DFT results

Q: What does HSE06 (CP2K, on relaxed structures, arrangements: 3) give for Ga migration along the Si⁰-Si³⁺-O path at the Si(110)/SiO2 interface (model E, entry 2, Si-Si bond length 2.30 Å, Si-O-Si angle 121°) in the +1 charge state?
A: The ΔE_f referenced to the atom in the Si crystal and the host at the same charge q is -0.77 eV.

Q: What does HSE06 hybrid DFT give for P hopping along Si⁴⁺-O-Si⁴⁺ in amorphous SiO2, model F (across 24: Si-O-Si 131°) with charge +1?
A: The ΔE_f referenced to the atom in the Si crystal and the host at the same charge q is -0.36 eV.